DFT results

According to rev-vdW-DF2//r2SCAN+rVV10, the reaction O-H* + HfCl4 → O-HfCl3* + HCl at a full inhibitor layer of (dimethylamino)dimethyl(3,3,3-trifluoropropyl)silane (bound by SiMe2(C2H4CF3)(NMe2) + H* → SiC5H10F3* + C2H7N; 2.1 per nm²), less one molecule per cell, on amorphous SiO2 surface with an OH density of 4.1 nm⁻² (1.45 nm² cell) (remark: not checked against measurements; one patch of a glass that a learned potential made; the slab has a lower form) has a transition-state level, with the zero of energy at the separated reactants of -0.18 eV, an activation energy E_a referenced to the adsorbed state of 0.53 eV, an increase in TS energy caused by the inhibitor, relative to the uninhibited surface, each at its best site of 0.28 eV, an energy change of reaction from isolated reactants to adsorbed products of -0.53 eV and a reaction energy from the separated reactants to the separated products of -0.18 eV. At the transition-state theory on r2SCAN+rVV10 level, the reaction [C4H7O]* + Mo(cht)(CO)3 → [C4H7O]Mo(cht)(CO)2* + CO (Mo(cht)(CO)3 = tricarbonyl(cycloheptatriene)molybdenum) at a full inhibitor layer of butanal (bound by butanal → C4H7O* + ½ H2; 4.0 per nm²), less one molecule per cell, on clean W(110) (1.48 nm² cell, gas at 10 Pa) (remark: not checked against measurements; a spectator ligand has slipped on or left its metal; an unconfirmed saddle; the separated products may be too high; with estimated vibrations) shows a log10 of the net rate per site in s⁻¹ at 150 °C, for this reaction in the absence of competing ones of -12.7, a log10 of the net rate per site in s⁻¹ at 250 °C, for this reaction in the absence of competing ones of -7.8 and a log10 of the net rate per site in s⁻¹ at 350 °C, for this reaction in the absence of competing ones of -4.4.